DFT results

r2SCAN+rVV10 run on initially bare GaAs(110), after adsorbing 8.9 Br per nm², 1.35 nm² cell (remark: a rebuilt layer, which a real surface needn't reach; this method missed its lab check on level shifts) finished: shift of the vacuum level from the unmodified surface (against the potential deep in the slab) = 0.77 eV
HSE06//r2SCAN+rVV10 run on Ge(111):H (one H atop each top-layer Ge atom) at an added H coverage of 4.8 per nm², A = 1.25 nm² per surface cell (remark: a rebuilt layer, which a real surface needn't reach; r2SCAN+rVV10 missed its lab check on level shifts) finished: shift of the vacuum level from the unmodified surface (against the potential deep in the slab) = 0.06 eV